First-principles data

Crystal; Symmetry; System; Functional; Remark; Result; lab value
amorphous 2:1:3 indium-gallium-zinc oxide; -; Zn atom (bonded to 4 O at 1.92 to 2.04 Å), melt-quench model no. 2, without defects; LAK on r2SCAN geometries; "such values missed their lab check; a learned potential made the glass"; ⁶⁷Zn quadrupolar coupling constant C_Q 16.3 MHz; -
PdTa2Se6; C2/m, monoclinic; r2SCAN-optimized geometry with lattice parameters b < c < a; DFT-r2SCAN; without dispersion, so weakly bound layers or chains may lie too far apart; v_F (Fermi-surface average) 4.05 ×10⁵ m/s; -
dried amorphous SiO2, with strained, exposed Si and 1.4 free OH per nm²; -; "C atom (in C6H16HfN2; bonded to 3 H and N; C-N 1.47 Å) of reacted Hf(NEtMe)4 (split into C6H16HfN2 (on O and Si) and 2 × C3H8N (on Si)), coverage 0.69 per nm²"; PBEsol ΔSCF on r2SCAN+rVV10 geometries; "not checked against measurements; one small patch, and a learned potential made the glass; the surface is metastable, as it has a lower form; other products may be lower"; C 1s core-level shift relative to C bonded to 3 H and one N in gas-phase Hf(NEtMe)4 -0.17 eV; -
reaction Ni(CO)4(g) + SiH3CH3(g) → NiSi(s) + 4 CO(g) + H2(g) + CH4(g); -; -; ωB97M(2) with measured sublimation enthalpies and rev-vdW-DF2's formation energy of the solid; the same calculation in ωB97M-V missed its lab check; 298 K reaction enthalpy 2.62 eV; -
Si dangling bond (backed by two O and one Si) with P in place of the Si near the interface of SiO2 on Si(110); -; at a depth of 1.4 Å in amorphous SiO2 from interface 1; DFT-r2SCAN; "one site in one model; not checked against measurements"; passivation reaction energy (negative if exothermic) exchanging atoms with black P and Si (Fermi level at mid-gap of Si) 0.64 eV; -
Hf0.5Zr0.5O2 in the antipolar Pbca phase with Ge substituting on 3.12% of cation sites and uncompensated V_O on 3.12% of O sites; -; cell and ions relaxed to zero stress, single Zr16Hf15GeO62 SQS cell; r2SCAN+rVV10; -; V per cation 33.28 Å^3; -
tetragonal P42/nmc Hf0.5Zr0.5O2 with Y substituting 6.25% of the cation sites and charge-compensating vacancies on 1.56% of the O sites; -; polar-phase (111) in-plane lattice, ε_∥ = +2%, this phase in its lowest-energy epitaxial orientation, single quasirandom Hf15Zr15Y2O63 supercell; DFT-PBEsol; "the same calculation in r2SCAN+rVV10 missed its lab check; the tetragonal cell is distorted, and is tetragonal only on average"; ΔE relative to the polar Pca2_1 film 4.7 meV per formula unit; -
gas-phase ion-pair formation e⁻ + Pd(hfac) → Pd⁺ + hfac⁻ + e⁻; -; hfac: hexafluoroacetylacetonato; ωB97M-V//ωB97X-D3(BJ); not checked against measurements; minimum energy thermochemically required for the reaction at 0 K 7.07 eV; -
the gas-phase dissociative ionization e⁻ + SrCl2 → SrCl⁺ + Cl + 2 e⁻; -; -; ωB97M-V//ωB97X-D3(BJ); not checked against measurements; minimum energy thermochemically required for the reaction at 0 K 10.45 eV; -
Si(001)-(2×1):H surface; -; "band of the Si-H stretch of SiH bonded to Ge and two Si (one mode per cell) at the reacting site after the step H* + H* → H2(g) (with one atom from each of two neighbouring top atoms that aren't dimerised (SiH-H and GeH-H); each site atom also has an outer H), cell area 2.4 nm²"; DFT-PBEsol; "not checked against measurements; the product may have lower forms"; infrared band strength per cell for out-of-plane polarisation 14 km/mol; -
first transition state in the aqueous cleavage of the Si-O bond of SiF2-O in the ring SiF2O(SiH2O)3 (a cluster model of SiO2) by HF2⁻; -; "3 further explicit waters, etchant at 1 mol/L, associative path; at this point: Si-F forms"; ωB97M-V/SMD//B3LYP-D4; -; "Si-O Wiberg bond order (bond to the leaving group) 0.75; IAO partial charge of the central Si 2.03 e; IAO charge on the leaving O -1.01 e; WBI of the forming Si–F bond 0.14"; -
Mo (molybdenum); Im-3m, cubic; (734)-oriented surface, non-reconstructed, misoriented from the (211) plane; r2SCAN+rVV10 on rescaled PBEsol geometries; not checked against measurements; surface energy per unit area 3.56 J m-2; Mo (Im-3m): mean surface energy = 1.96 J/m² (solid at melting point)